First-principles data

[r²SCAN] cubic Co2GaGe [Fm-3m], (110) surface plane, slab thickness = 4.0 Å (remark: doubtful): work function Φ = 4.52 eV